Calculated properties

[r2SCAN] AuIrSr₂C (P4/mmm, #123): imaginary part of the interband dielectric function at 3 eV = 5.9, imaginary part of the interband dielectric function at 5 eV = 3.6